Computed values

BEEF-vdW predicts that the neutral Ca vacancy in orthorhombic SrCaMgPAs (Cmc21, No. 36) (60-atom cell, μ_i = μ_i(pure element)) (remark: doubtful: it includes the strain energy of another functional's geometry) has a formation energy of 3.96 eV.

r2SCAN+D4 gives the neutral Ag vacancy (site 3 of 3) in tetragonal Ca2Ag4ZnGa3 (P-4m2, No. 115) (30-atom cell, μ_i = μ_i(pure element)) a formation energy of 0.56 eV.

DFT-PBEsol predicts that a neutral Zr interstitial in Zr4GaSi (I422) (24-atom cell, from the pure elements) has a formation energy of 4.83 eV.

PET-OMat-S (machine-learned potential) gives the neutral Se vacancy (site 3 of 3) in triclinic CoCr2SSe3 (P1, No. 1) (28-atom cell, μ_i = μ_i(pure element)) (remark: doubtful) a formation energy of 2.06 eV.

r2SCAN+D3(BJ) gives the neutral W vacancy in hexagonal TaWS4 (P-6m2, No. 187) (24-atom cell, μ_i = μ_i(pure element)) a formation energy of 6.43 eV.

PET-OMAD-S (machine-learned potential) predicts that the neutral P vacancy (next to 4 B) in orthorhombic AlB2P3 (Pmm2, No. 25) (48-atom cell, μ_i = μ_i(pure element)) has a formation energy of 4.96 eV.

PET-OMat-S (machine-learned potential) predicts that a neutral Al vacancy in Ag7Al (Fm-3m) (32-atom cell, Al-rich) has a formation energy of 1.21 eV.

r2SCAN+SOC gives a neutral Se vacancy (next to 1 Sn and 2 Ti) in TiSn2PtSe8 (P2/m) (24-atom cell, from the pure elements) (remark: doubtful: it includes the strain energy of another functional's geometry) a formation energy of 1.46 eV.

PET-MAD-S 1.6+D3(BJ) (machine-learned potential) gives a neutral Te vacancy (site 1 of 2) in Ba2GeO2Te2 (P21/m) (28-atom cell, from the pure elements) a formation energy of 1.75 eV.

DFT-r2SCAN gives a neutral O vacancy (site 5 of 7) in Cd2P2O7 (P-1) (44-atom cell, from the pure elements) a formation energy of 4.55 eV.

OFR2 gives a neutral native Rh interstitial in tetragonal ZrRhAl5 (P4/mmm, No. 123) (28-atom cell, μ_i = μ_i(pure element)) (remark: doubtful: it includes the strain energy of another functional's geometry) a formation energy of -1.24 eV.

r2SCAN+rVV10 predicts that a neutral Mo vacancy (next to 6 Te) in WMoS2SeTe (P3m1) (36-atom cell, from the pure elements) has a formation energy of 2.59 eV.